Relaxed structures from a DFT study of these cases:
- a 2-atom Mn cluster on Si(100)-(2×1), with one H on each dimer atom
- a single Mn adatom on Si(100)-(2×1), with one H on each dimer atom
- a 3-atom Mn cluster on Si(100)-(2×1), with one H on each dimer atom

They can include metastable forms and reference structures, such as a clean host or a free molecule. Learned potentials proposed many of the starting structures, and made any amorphous part.

A slab (H24MnSi56, net moment 3 μB), relaxed in r2SCAN+rVV10 with the first 32 atoms held:
81
Lattice="10.8715 0 0 0 10.8715 0 0 0 28.8" pbc="T T F"
H 0.804 0.807 2.006
H 6.238 0.805 2
H 1.911 1.913 2.006
H 7.349 1.916 2
H 3.522 3.525 2.006
H 8.956 3.523 2
H 4.629 4.631 2.006
H 10.066 4.633 2
H 0.802 6.241 2
H 6.24 6.243 2.006
H 7.347 7.349 2.006
H 1.913 7.351 2
H 3.52 8.959 2
H 8.958 8.961 2.006
H 4.631 10.069 2
H 10.064 10.067 2.006
Si -0.001 0.001 2.928
Si 5.434 0.001 2.928
Si 2.716 2.719 2.928
Si 8.152 2.719 2.928
Si -0.001 5.437 2.928
Si 5.434 5.437 2.928
Si 2.716 8.155 2.928
Si 8.152 8.155 2.928
Si 4.076 1.36 4.287
Si 9.511 1.36 4.287
Si 1.358 4.078 4.287
Si 6.793 4.078 4.287
Si 4.076 6.796 4.287
Si 9.511 6.796 4.287
Si 1.358 9.514 4.287
Si 6.793 9.514 4.287
Si 8.142 0.012 5.64
Si 5.456 2.697 5.648
Si 10.849 2.741 5.631
Si 2.706 5.447 5.64
Si 8.16 5.429 5.641
Si 0.02 8.134 5.648
Si 5.403 8.186 5.648
Si 2.731 10.859 5.651
Si 1.347 1.37 6.93
Si 4.074 4.072 6.935
Si 6.783 6.806 6.925
Si 9.518 9.516 6.935
Si 9.509 4.081 7.023
Si 6.785 1.328 7.069
Si 1.39 6.805 7.069
Si 4.067 9.523 7.091
Si 5.423 5.45 8.242
Si 8.139 8.166 8.242
Si 10.866 0.017 8.256
Si 2.701 2.724 8.256
Si 8.104 2.741 8.417
Si 10.848 5.485 8.417
Si 2.719 8.158 8.5
Si 5.431 10.87 8.501
Si 4.003 1.447 9.729
Mn 9.763 3.827 9.732
Si 6.682 4.143 9.725
Si 4.145 6.718 9.746
Si 9.447 6.907 9.725
Si 6.871 9.444 9.746
Si 1.271 9.586 9.729
Si 9.602 1.312 9.762
Si 1.406 3.987 9.763
Si 2.227 0.491 10.93
Si 7.67 5.919 10.93
Si 5.952 7.637 10.95
Si 0.538 2.18 11.035
Si 4.896 3.242 10.968
Si 3.189 4.946 10.972
Si 10.347 8.693 10.968
Si 8.644 10.4 10.972
H 2.58 0.138 12.337
H 8.044 5.545 12.328
H 5.287 2.86 12.357
H 2.835 5.34 12.368
H 5.601 7.988 12.359
H 10.73 8.303 12.357
H 8.249 10.754 12.368
H 0.224 2.493 12.463

A slab (H24MnSi56, net moment 3 μB), relaxed in r2SCAN+rVV10 with the first 32 atoms held:
81
Lattice="10.8715 0 0 0 10.8715 0 0 0 28.8" pbc="T T F"
H 0.804 0.807 2.006
H 6.238 0.805 2
H 1.911 1.913 2.006
H 7.349 1.916 2
H 3.522 3.525 2.006
H 8.956 3.523 2
H 4.629 4.631 2.006
H 10.066 4.633 2
H 0.802 6.241 2
H 6.24 6.243 2.006
H 7.347 7.349 2.006
H 1.913 7.351 2
H 3.52 8.959 2
H 8.958 8.961 2.006
H 4.631 10.069 2
H 10.064 10.067 2.006
Si -0.001 0.001 2.928
Si 5.434 0.001 2.928
Si 2.716 2.719 2.928
Si 8.152 2.719 2.928
Si -0.001 5.437 2.928
Si 5.434 5.437 2.928
Si 2.716 8.155 2.928
Si 8.152 8.155 2.928
Si 4.076 1.36 4.287
Si 9.511 1.36 4.287
Si 1.358 4.078 4.287
Si 6.793 4.078 4.287
Si 4.076 6.796 4.287
Si 9.511 6.796 4.287
Si 1.358 9.514 4.287
Si 6.793 9.514 4.287
Si 8.134 0.019 5.622
Si 10.851 2.733 5.641
Si 8.175 5.414 5.642
Si 5.42 8.174 5.641
Si 2.739 10.85 5.642
Si 5.445 2.708 5.655
Si 2.688 5.465 5.654
Si 0.017 8.137 5.655
Si 1.359 1.359 6.923
Si 4.067 4.087 6.942
Si 6.795 6.794 6.923
Si 9.501 9.524 6.933
Si 6.798 1.355 7.033
Si 9.53 4.085 7.071
Si 1.351 6.802 7.103
Si 4.068 9.495 7.072
Si 0.009 0.002 8.248
Si 8.151 8.145 8.249
Si 2.689 2.732 8.251
Si 5.421 5.464 8.251
Si 5.323 0.008 8.494
Si 8.145 2.831 8.494
Si 10.861 5.437 8.498
Si 2.717 8.164 8.498
Mn 7.43 0.723 9.248
Si 1.418 4.011 9.748
Si 4.143 6.736 9.748
Si 9.426 6.864 9.742
Si 1.29 9.6 9.742
Si 9.661 1.3 9.778
Si 3.945 1.45 9.754
Si 6.704 4.208 9.754
Si 6.853 9.364 9.778
Si 3.216 4.938 10.95
Si 10.372 8.653 10.933
Si 2.185 0.519 10.996
Si 0.514 2.245 11.025
Si 4.922 3.231 10.951
Si 7.634 5.968 10.996
Si 5.908 7.64 11.025
Si 8.683 10.342 11.039
H 5.298 2.856 12.346
H 2.844 5.309 12.348
H 10.738 8.287 12.335
H 2.583 0.121 12.379
H 0.111 2.639 12.406
H 8.033 5.57 12.379
H 5.514 8.043 12.407
H 8.346 10.679 12.453

A slab (H24MnSi56, net moment 3 μB), relaxed in PBEsol with the first 32 atoms held:
81
Lattice="10.8715 0 0 0 10.8715 0 0 0 28.8" pbc="T T F"
H 0.804 0.807 2.006
H 6.238 0.805 2
H 1.911 1.913 2.006
H 7.349 1.916 2
H 3.522 3.525 2.006
H 8.956 3.523 2
H 4.629 4.631 2.006
H 10.066 4.633 2
H 0.802 6.241 2
H 6.24 6.243 2.006
H 7.347 7.349 2.006
H 1.913 7.351 2
H 3.52 8.959 2
H 8.958 8.961 2.006
H 4.631 10.069 2
H 10.064 10.067 2.006
Si -0.001 0.001 2.928
Si 5.434 0.001 2.928
Si 2.716 2.719 2.928
Si 8.152 2.719 2.928
Si -0.001 5.437 2.928
Si 5.434 5.437 2.928
Si 2.716 8.155 2.928
Si 8.152 8.155 2.928
Si 4.076 1.36 4.287
Si 9.511 1.36 4.287
Si 1.358 4.078 4.287
Si 6.793 4.078 4.287
Si 4.076 6.796 4.287
Si 9.511 6.796 4.287
Si 1.358 9.514 4.287
Si 6.793 9.514 4.287
Si 8.141 0.012 5.637
Si 5.456 2.697 5.644
Si 10.847 2.742 5.626
Si 2.706 5.449 5.637
Si 8.162 5.427 5.639
Si 0.021 8.133 5.644
Si 5.402 8.188 5.646
Si 2.732 10.858 5.646
Si 1.347 1.371 6.918
Si 4.076 4.073 6.929
Si 6.784 6.805 6.916
Si 9.516 9.514 6.929
Si 9.511 4.078 7.024
Si 6.779 1.324 7.062
Si 1.394 6.81 7.062
Si 4.065 9.524 7.085
Si 10.863 0.021 8.242
Si 2.697 2.726 8.242
Si 5.427 5.45 8.235
Si 8.14 8.162 8.235
Si 8.096 2.74 8.401
Si 10.849 5.493 8.401
Si 2.721 8.163 8.495
Si 5.426 10.868 8.495
Si 9.593 1.327 9.728
Si 3.995 1.45 9.716
Mn 9.758 3.831 9.671
Si 1.391 3.997 9.728
Si 6.69 4.14 9.714
Si 4.147 6.719 9.733
Si 9.449 6.899 9.714
Si 6.87 9.443 9.733
Si 1.267 9.595 9.716
Si 2.197 0.52 10.905
Si 4.887 3.249 10.944
Si 3.181 4.944 10.942
Si 7.677 5.912 10.914
Si 5.964 7.626 10.93
Si 10.34 8.703 10.944
Si 8.646 10.408 10.941
Si 0.506 2.212 10.999
H 2.539 0.179 12.332
H 5.268 2.871 12.35
H 8.043 5.546 12.328
H 10.719 8.322 12.35
H 0.196 2.521 12.44
H 2.829 5.334 12.352
H 5.615 7.975 12.352
H 8.256 10.76 12.352

A slab (H24MnSi56, net moment 3 μB), relaxed in rev-vdW-DF2 with the first 32 atoms held:
81
Lattice="10.8715 0 0 0 10.8715 0 0 0 28.8" pbc="T T F"
H 0.804 0.807 2.006
H 6.238 0.805 2
H 1.911 1.913 2.006
H 7.349 1.916 2
H 3.522 3.525 2.006
H 8.956 3.523 2
H 4.629 4.631 2.006
H 10.066 4.633 2
H 0.802 6.241 2
H 6.24 6.243 2.006
H 7.347 7.349 2.006
H 1.913 7.351 2
H 3.52 8.959 2
H 8.958 8.961 2.006
H 4.631 10.069 2
H 10.064 10.067 2.006
Si -0.001 0.001 2.928
Si 5.434 0.001 2.928
Si 2.716 2.719 2.928
Si 8.152 2.719 2.928
Si -0.001 5.437 2.928
Si 5.434 5.437 2.928
Si 2.716 8.155 2.928
Si 8.152 8.155 2.928
Si 4.076 1.36 4.287
Si 9.511 1.36 4.287
Si 1.358 4.078 4.287
Si 6.793 4.078 4.287
Si 4.076 6.796 4.287
Si 9.511 6.796 4.287
Si 1.358 9.514 4.287
Si 6.793 9.514 4.287
Si 10.85 2.739 5.64
Si 8.142 0.011 5.65
Si 5.455 2.699 5.658
Si 2.706 5.447 5.65
Si 8.159 5.43 5.65
Si 0.019 8.134 5.658
Si 5.404 8.185 5.659
Si 2.731 10.859 5.66
Si 1.348 1.37 6.948
Si 6.784 6.805 6.947
Si 4.075 4.074 6.956
Si 9.51 4.079 7.039
Si 9.516 9.514 6.956
Si 6.782 1.327 7.087
Si 1.391 6.807 7.086
Si 4.066 9.523 7.108
Si 10.862 0.019 8.282
Si 2.699 2.727 8.282
Si 5.426 5.449 8.275
Si 8.14 8.163 8.275
Si 8.103 2.744 8.437
Si 10.845 5.486 8.437
Si 2.72 8.16 8.527
Si 5.429 10.87 8.527
Si 9.597 1.32 9.788
Si 4.001 1.449 9.765
Mn 9.756 3.833 9.75
Si 1.398 3.993 9.788
Si 6.689 4.141 9.766
Si 4.144 6.721 9.784
Si 9.449 6.9 9.767
Si 6.868 9.446 9.785
Si 1.268 9.588 9.765
Si 2.218 0.499 10.972
Si 4.897 3.242 11.015
Si 3.18 4.949 11.015
Si 7.675 5.914 10.982
Si 5.949 7.64 11.001
Si 10.348 8.692 11.015
Si 8.641 10.41 11.015
Si 0.519 2.199 11.077
H 2.571 0.146 12.391
H 5.288 2.852 12.413
H 2.816 5.348 12.418
H 8.052 5.538 12.388
H 5.587 8.002 12.415
H 10.738 8.301 12.413
H 8.241 10.773 12.418
H 0.204 2.512 12.514

A slab (H24MnSi56, net moment 3 μB), relaxed in r2SCAN+rVV10 with the first 32 atoms held:
81
Lattice="10.8715 0 0 0 10.8715 0 0 0 28.8" pbc="T T F"
H 0.804 0.807 2.006
H 6.238 0.805 2
H 1.911 1.913 2.006
H 7.349 1.916 2
H 3.522 3.525 2.006
H 8.956 3.523 2
H 4.629 4.631 2.006
H 10.066 4.633 2
H 0.802 6.241 2
H 6.24 6.243 2.006
H 7.347 7.349 2.006
H 1.913 7.351 2
H 3.52 8.959 2
H 8.958 8.961 2.006
H 4.631 10.069 2
H 10.064 10.067 2.006
Si -0.001 0.001 2.928
Si 5.434 0.001 2.928
Si 2.716 2.719 2.928
Si 8.152 2.719 2.928
Si -0.001 5.437 2.928
Si 5.434 5.437 2.928
Si 2.716 8.155 2.928
Si 8.152 8.155 2.928
Si 4.076 1.36 4.287
Si 9.511 1.36 4.287
Si 1.358 4.078 4.287
Si 6.793 4.078 4.287
Si 4.076 6.796 4.287
Si 9.511 6.796 4.287
Si 1.358 9.514 4.287
Si 6.793 9.514 4.287
Si 8.122 0.034 5.642
Si 5.447 2.704 5.648
Si 8.163 5.426 5.631
Si 2.684 5.468 5.642
Si 0.014 8.143 5.648
Si 5.423 8.166 5.644
Si 2.794 10.795 5.617
Si 10.863 2.727 5.65
Si 1.416 1.302 6.828
Si 4.053 4.082 6.922
Si 6.796 6.794 6.934
Si 9.508 9.537 6.922
Si 6.786 1.37 7.082
Si 9.464 4.125 7.095
Si 1.348 6.804 7.081
Si 4.097 9.492 7.099
Si 0.015 0.036 8.214
Si 2.683 2.702 8.213
Si 5.419 5.44 8.241
Si 8.15 8.171 8.241
Mn 0.025 2.691 8.301
Si 5.424 0.019 8.487
Si 8.104 2.727 8.505
Si 10.862 5.486 8.504
Si 2.699 8.165 8.487
Si 3.971 1.445 9.727
Si 6.701 4.172 9.745
Si 4.139 6.735 9.723
Si 9.418 6.888 9.744
Si 6.854 9.45 9.723
Si 1.272 9.619 9.726
Si 9.556 1.307 9.768
Si 1.412 4.032 9.766
Si 3.234 4.933 10.941
Si 5.923 7.666 10.949
Si 8.656 10.355 10.942
Si 2.21 0.508 10.975
Si 0.516 2.202 10.991
Si 4.917 3.224 10.95
Si 7.626 5.964 10.96
Si 10.366 8.673 10.95
H 0.068 2.654 12.341
H 5.27 2.836 12.348
H 2.805 5.297 12.325
H 5.54 8.05 12.34
H 10.754 8.318 12.348
H 8.292 10.783 12.325
H 2.611 0.107 12.356
H 8.002 5.587 12.354

A slab (H24MnSi56, net moment 3 μB), relaxed in r2SCAN+rVV10 with the first 32 atoms held:
81
Lattice="10.8715 0 0 0 10.8715 0 0 0 28.8" pbc="T T F"
H 0.804 0.807 2.006
H 6.238 0.805 2
H 1.911 1.913 2.006
H 7.349 1.916 2
H 3.522 3.525 2.006
H 8.956 3.523 2
H 4.629 4.631 2.006
H 10.066 4.633 2
H 0.802 6.241 2
H 6.24 6.243 2.006
H 7.347 7.349 2.006
H 1.913 7.351 2
H 3.52 8.959 2
H 8.958 8.961 2.006
H 4.631 10.069 2
H 10.064 10.067 2.006
Si -0.001 0.001 2.928
Si 5.434 0.001 2.928
Si 2.716 2.719 2.928
Si 8.152 2.719 2.928
Si -0.001 5.437 2.928
Si 5.434 5.437 2.928
Si 2.716 8.155 2.928
Si 8.152 8.155 2.928
Si 4.076 1.36 4.287
Si 9.511 1.36 4.287
Si 1.358 4.078 4.287
Si 6.793 4.078 4.287
Si 4.076 6.796 4.287
Si 9.511 6.796 4.287
Si 1.358 9.514 4.287
Si 6.793 9.514 4.287
Si 5.468 2.688 5.639
Si 2.705 5.425 5.626
Si 8.182 5.405 5.639
Si 0.034 8.129 5.648
Si 5.44 8.172 5.634
Si 2.741 10.841 5.647
Si 8.131 0.024 5.652
Si 10.846 2.742 5.652
Si 1.36 1.358 6.92
Si 4.083 4.039 6.926
Si 6.833 6.791 6.927
Si 9.517 9.512 6.919
Mn 3.989 6.873 7.041
Si 6.788 1.356 7.092
Si 9.518 4.089 7.092
Si 1.384 6.837 7.122
Si 4.036 9.502 7.123
Si 10.849 0.024 8.234
Si 2.706 2.716 8.245
Si 5.473 5.4 8.242
Si 8.158 8.168 8.245
Si 8.143 2.732 8.487
Si 0.012 5.458 8.489
Si 5.418 10.866 8.491
Si 2.651 8.234 8.607
Si 9.572 1.302 9.735
Si 3.99 1.438 9.738
Si 1.429 4.012 9.725
Si 4.122 6.753 9.728
Si 9.437 6.883 9.736
Si 6.862 9.445 9.725
Si 6.722 4.151 9.774
Si 1.218 9.653 9.785
Si 3.219 4.941 10.931
Si 5.935 7.654 10.93
Si 2.197 0.551 10.983
Si 0.487 2.243 10.954
Si 4.907 3.228 10.959
Si 7.647 5.965 10.958
Si 10.322 8.676 10.984
Si 8.631 10.387 10.955
H 0.098 2.635 12.342
H 2.848 5.333 12.324
H 5.542 8.024 12.323
H 8.239 10.776 12.342
H 2.567 0.176 12.38
H 5.276 2.858 12.358
H 8.018 5.596 12.356
H 10.697 8.306 12.38

A slab (H24MnSi56, net moment 3 μB), relaxed in PBEsol with the first 32 atoms held:
81
Lattice="10.8715 0 0 0 10.8715 0 0 0 28.8" pbc="T T F"
H 0.804 0.807 2.006
H 6.238 0.805 2
H 1.911 1.913 2.006
H 7.349 1.916 2
H 3.522 3.525 2.006
H 8.956 3.523 2
H 4.629 4.631 2.006
H 10.066 4.633 2
H 0.802 6.241 2
H 6.24 6.243 2.006
H 7.347 7.349 2.006
H 1.913 7.351 2
H 3.52 8.959 2
H 8.958 8.961 2.006
H 4.631 10.069 2
H 10.064 10.067 2.006
Si -0.001 0.001 2.928
Si 5.434 0.001 2.928
Si 2.716 2.719 2.928
Si 8.152 2.719 2.928
Si -0.001 5.437 2.928
Si 5.434 5.437 2.928
Si 2.716 8.155 2.928
Si 8.152 8.155 2.928
Si 4.076 1.36 4.287
Si 9.511 1.36 4.287
Si 1.358 4.078 4.287
Si 6.793 4.078 4.287
Si 4.076 6.796 4.287
Si 9.511 6.796 4.287
Si 1.358 9.514 4.287
Si 6.793 9.514 4.287
Si 8.131 0.025 5.648
Si 5.468 2.69 5.635
Si 10.846 2.742 5.647
Si 2.706 5.429 5.617
Si 8.182 5.405 5.635
Si 0.041 8.122 5.643
Si 5.438 8.171 5.625
Si 2.748 10.834 5.642
Si 1.365 1.356 6.906
Si 4.081 4.05 6.916
Si 6.824 6.793 6.916
Si 9.519 9.507 6.905
Mn 3.995 6.868 7.026
Si 6.787 1.354 7.084
Si 9.52 4.089 7.084
Si 1.401 6.835 7.108
Si 4.038 9.484 7.11
Si 10.849 0.024 8.215
Si 2.705 2.719 8.23
Si 5.478 5.396 8.225
Si 8.155 8.169 8.23
Si 8.145 2.731 8.473
Si 0.021 5.458 8.469
Si 5.418 10.857 8.471
Si 2.655 8.23 8.587
Si 9.575 1.299 9.716
Si 3.993 1.434 9.71
Si 1.429 4.011 9.708
Si 4.126 6.748 9.686
Si 9.439 6.88 9.708
Si 6.863 9.446 9.707
Si 6.725 4.148 9.756
Si 1.217 9.653 9.763
Si 0.494 2.235 10.928
Si 4.905 3.226 10.928
Si 3.229 4.938 10.895
Si 7.647 5.968 10.927
Si 5.937 7.645 10.893
Si 8.638 10.381 10.929
Si 2.2 0.552 10.951
Si 10.318 8.673 10.953
H 0.108 2.62 12.331
H 5.27 2.857 12.341
H 2.868 5.34 12.3
H 8.018 5.604 12.339
H 5.535 8.006 12.299
H 8.252 10.768 12.331
H 2.57 0.177 12.361
H 10.693 8.302 12.362

A slab (H24MnSi56, net moment 3 μB), relaxed in rev-vdW-DF2 with the first 32 atoms held:
81
Lattice="10.8715 0 0 0 10.8715 0 0 0 28.8" pbc="T T F"
H 0.804 0.807 2.006
H 6.238 0.805 2
H 1.911 1.913 2.006
H 7.349 1.916 2
H 3.522 3.525 2.006
H 8.956 3.523 2
H 4.629 4.631 2.006
H 10.066 4.633 2
H 0.802 6.241 2
H 6.24 6.243 2.006
H 7.347 7.349 2.006
H 1.913 7.351 2
H 3.52 8.959 2
H 8.958 8.961 2.006
H 4.631 10.069 2
H 10.064 10.067 2.006
Si -0.001 0.001 2.928
Si 5.434 0.001 2.928
Si 2.716 2.719 2.928
Si 8.152 2.719 2.928
Si -0.001 5.437 2.928
Si 5.434 5.437 2.928
Si 2.716 8.155 2.928
Si 8.152 8.155 2.928
Si 4.076 1.36 4.287
Si 9.511 1.36 4.287
Si 1.358 4.078 4.287
Si 6.793 4.078 4.287
Si 4.076 6.796 4.287
Si 9.511 6.796 4.287
Si 1.358 9.514 4.287
Si 6.793 9.514 4.287
Si 5.466 2.69 5.649
Si 2.708 5.428 5.635
Si 8.181 5.406 5.648
Si 5.439 8.168 5.643
Si 8.132 0.022 5.662
Si 10.848 2.74 5.662
Si 0.038 8.125 5.657
Si 2.745 10.837 5.656
Si 1.364 1.356 6.938
Si 4.081 4.044 6.945
Si 6.829 6.792 6.946
Si 9.518 9.508 6.938
Si 6.786 1.354 7.109
Si 9.52 4.089 7.109
Si 1.391 6.836 7.136
Mn 3.99 6.872 7.069
Si 4.037 9.493 7.138
Si 10.847 0.026 8.259
Si 2.707 2.718 8.274
Si 5.473 5.401 8.267
Si 8.156 8.167 8.274
Si 8.141 2.734 8.511
Si 0.017 5.459 8.512
Si 5.417 10.861 8.514
Si 2.651 8.233 8.631
Si 9.57 1.304 9.769
Si 3.993 1.435 9.771
Si 1.429 4.015 9.761
Si 6.722 4.15 9.81
Si 4.118 6.756 9.755
Si 9.438 6.88 9.77
Si 6.86 9.446 9.761
Si 1.215 9.655 9.819
Si 2.201 0.548 11.027
Si 0.485 2.246 11
Si 4.91 3.224 11.004
Si 3.22 4.946 10.972
Si 7.65 5.963 11.003
Si 5.929 7.654 10.971
Si 10.322 8.671 11.028
Si 8.628 10.39 11
H 2.578 0.163 12.43
H 0.088 2.643 12.394
H 5.286 2.846 12.41
H 2.842 5.349 12.371
H 8.028 5.587 12.408
H 5.526 8.031 12.37
H 10.708 8.294 12.431
H 8.229 10.787 12.394

A slab (H24Mn2Si56, net moment 8 μB), relaxed in r2SCAN+rVV10 with the first 32 atoms held:
82
Lattice="10.8715 0 0 0 10.8715 0 0 0 28.8" pbc="T T F"
H 0.804 0.807 2.006
H 6.238 0.805 2
H 1.911 1.913 2.006
H 7.349 1.916 2
H 3.522 3.525 2.006
H 8.956 3.523 2
H 4.629 4.631 2.006
H 10.066 4.633 2
H 0.802 6.241 2
H 6.24 6.243 2.006
H 7.347 7.349 2.006
H 1.913 7.351 2
H 3.52 8.959 2
H 8.958 8.961 2.006
H 4.631 10.069 2
H 10.064 10.067 2.006
Si -0.001 0.001 2.928
Si 5.434 0.001 2.928
Si 2.716 2.719 2.928
Si 8.152 2.719 2.928
Si -0.001 5.437 2.928
Si 5.434 5.437 2.928
Si 2.716 8.155 2.928
Si 8.152 8.155 2.928
Si 4.076 1.36 4.287
Si 9.511 1.36 4.287
Si 1.358 4.078 4.287
Si 6.793 4.078 4.287
Si 4.076 6.796 4.287
Si 9.511 6.796 4.287
Si 1.358 9.514 4.287
Si 6.793 9.514 4.287
Si 8.128 0.032 5.646
Si 5.466 2.699 5.65
Si 10.851 2.731 5.644
Si 8.163 5.416 5.645
Si 2.705 5.456 5.644
Si 0.02 8.144 5.645
Si 5.404 8.179 5.646
Si 2.737 10.841 5.65
Si 1.362 1.353 6.923
Si 4.083 4.074 6.924
Si 6.762 6.782 6.924
Si 9.525 9.545 6.924
Si 6.804 1.365 7.096
Si 9.496 4.065 7.063
Si 1.37 6.811 7.063
Si 4.071 9.503 7.096
Si 2.721 2.714 8.223
Si 8.101 8.206 8.188
Si 10.868 0.029 8.278
Si 5.407 5.439 8.279
Si 0.033 5.403 8.409
Si 5.424 0.012 8.48
Si 8.177 2.712 8.515
Si 2.724 8.13 8.515
Si 9.435 6.872 9.575
Si 3.996 1.44 9.715
Si 1.435 4.001 9.671
Si 6.702 4.119 9.739
Si 6.848 9.459 9.726
Si 1.317 9.605 9.738
Si 9.648 1.347 9.811
Si 4.089 6.659 9.811
Si 7.618 5.983 10.855
Si 5.908 7.675 10.945
Si 10.325 8.689 10.854
Si 8.633 10.399 10.945
Si 2.205 0.55 10.964
Si 4.885 3.23 10.965
Si 0.534 2.287 11.109
Si 3.149 4.901 11.109
Mn 10.174 6.136 11.938
H 2.65 0.112 12.322
H 5.324 2.785 12.322
Mn 1.071 4.364 12.286
H 8.173 5.707 12.266
H 10.601 8.134 12.265
H 5.635 8.029 12.37
H 8.278 10.672 12.37
H 10.292 4.518 12.645
H 0.915 6.013 12.654

A slab (H24Mn2Si56, net moment 8 μB), relaxed in r2SCAN+rVV10 with the first 32 atoms held:
82
Lattice="10.8715 0 0 0 10.8715 0 0 0 28.8" pbc="T T F"
H 0.804 0.807 2.006
H 6.238 0.805 2
H 1.911 1.913 2.006
H 7.349 1.916 2
H 3.522 3.525 2.006
H 8.956 3.523 2
H 4.629 4.631 2.006
H 10.066 4.633 2
H 0.802 6.241 2
H 6.24 6.243 2.006
H 7.347 7.349 2.006
H 1.913 7.351 2
H 3.52 8.959 2
H 8.958 8.961 2.006
H 4.631 10.069 2
H 10.064 10.067 2.006
Si -0.001 0.001 2.928
Si 5.434 0.001 2.928
Si 2.716 2.719 2.928
Si 8.152 2.719 2.928
Si -0.001 5.437 2.928
Si 5.434 5.437 2.928
Si 2.716 8.155 2.928
Si 8.152 8.155 2.928
Si 4.076 1.36 4.287
Si 9.511 1.36 4.287
Si 1.358 4.078 4.287
Si 6.793 4.078 4.287
Si 4.076 6.796 4.287
Si 9.511 6.796 4.287
Si 1.358 9.514 4.287
Si 6.793 9.514 4.287
Si 8.127 0.034 5.64
Si 5.466 2.699 5.648
Si 10.852 2.731 5.642
Si 8.166 5.413 5.643
Si 2.705 5.455 5.642
Si 0.022 8.141 5.643
Si 5.402 8.181 5.64
Si 2.736 10.842 5.648
Si 1.36 1.352 6.928
Si 4.084 4.075 6.928
Si 6.761 6.782 6.916
Si 9.525 9.547 6.916
Si 6.804 1.365 7.095
Si 9.498 4.062 7.064
Si 1.374 6.809 7.064
Si 4.071 9.503 7.095
Si 2.721 2.714 8.228
Si 8.093 8.214 8.169
Si 10.865 0.026 8.277
Si 5.41 5.442 8.277
Si 0.033 5.402 8.406
Si 5.421 0.014 8.475
Si 8.178 2.709 8.512
Si 2.727 8.129 8.512
Si 9.422 6.885 9.547
Si 3.994 1.442 9.719
Si 1.438 3.997 9.681
Si 6.708 4.128 9.735
Si 6.851 9.457 9.719
Si 1.308 9.599 9.734
Si 9.646 1.337 9.814
Si 4.099 6.661 9.814
Si 7.628 5.985 10.848
Si 10.322 8.679 10.848
Si 5.918 7.673 10.943
Si 8.634 10.389 10.943
Si 2.204 0.539 10.956
Si 4.897 3.232 10.956
Si 0.537 2.269 11.103
Si 3.167 4.898 11.103
Mn 10.208 6.101 11.829
H 8.206 5.692 12.242
H 10.615 8.1 12.242
H 2.645 0.102 12.315
H 5.334 2.79 12.315
Mn 1.092 4.344 12.268
H 5.651 8.034 12.367
H 8.274 10.656 12.367
H 10.306 4.505 12.587
H 0.93 6 12.59

A slab (H24Mn2Si56, net moment 6 μB), relaxed in r2SCAN+rVV10 with the first 32 atoms held:
82
Lattice="10.8715 0 0 0 10.8715 0 0 0 28.8" pbc="T T F"
H 0.804 0.807 2.006
H 6.238 0.805 2
H 1.911 1.913 2.006
H 7.349 1.916 2
H 3.522 3.525 2.006
H 8.956 3.523 2
H 4.629 4.631 2.006
H 10.066 4.633 2
H 0.802 6.241 2
H 6.24 6.243 2.006
H 7.347 7.349 2.006
H 1.913 7.351 2
H 3.52 8.959 2
H 8.958 8.961 2.006
H 4.631 10.069 2
H 10.064 10.067 2.006
Si -0.001 0.001 2.928
Si 5.434 0.001 2.928
Si 2.716 2.719 2.928
Si 8.152 2.719 2.928
Si -0.001 5.437 2.928
Si 5.434 5.437 2.928
Si 2.716 8.155 2.928
Si 8.152 8.155 2.928
Si 4.076 1.36 4.287
Si 9.511 1.36 4.287
Si 1.358 4.078 4.287
Si 6.793 4.078 4.287
Si 4.076 6.796 4.287
Si 9.511 6.796 4.287
Si 1.358 9.514 4.287
Si 6.793 9.514 4.287
Si 2.676 5.441 5.625
Si 0.002 8.114 5.625
Si 5.431 8.193 5.632
Si 2.755 10.87 5.632
Si 8.127 0.032 5.655
Si 5.466 2.693 5.656
Si 10.837 2.745 5.656
Si 8.178 5.404 5.656
Si 1.369 1.374 6.929
Si 4.082 4.08 6.93
Si 6.808 6.807 6.929
Si 9.514 9.52 6.93
Si 6.78 1.347 7.111
Si 9.498 4.065 7.109
Si 1.291 6.73 7.063
Si 4.097 9.536 7.121
Mn 3.755 7.145 7.23
Mn 1.705 9.194 7.229
Si 10.866 0.026 8.266
Si 2.722 2.731 8.258
Si 5.459 5.433 8.265
Si 8.165 8.161 8.258
Si 8.143 2.71 8.49
Si 10.865 5.432 8.498
Si 5.422 10.861 8.514
Si 2.297 7.736 9.036
Si 4.002 1.438 9.743
Si 1.461 4.039 9.747
Si 9.473 6.9 9.748
Si 6.871 9.441 9.743
Si 9.585 1.306 9.768
Si 6.739 4.152 9.768
Si 4.216 6.706 9.862
Si 1.267 9.655 9.864
Si 2.202 0.599 11.01
Si 0.497 2.283 10.974
Si 4.967 3.18 10.983
Si 3.285 4.877 11.007
Si 7.715 5.936 10.974
Si 6.031 7.641 11.009
Si 10.31 8.724 11.008
Si 8.613 10.406 10.984
H 2.587 0.227 12.403
H 0.083 2.688 12.351
H 5.387 2.757 12.352
H 2.888 5.24 12.401
H 8.12 5.522 12.35
H 5.659 8.025 12.403
H 10.672 8.327 12.402
H 8.189 10.827 12.352
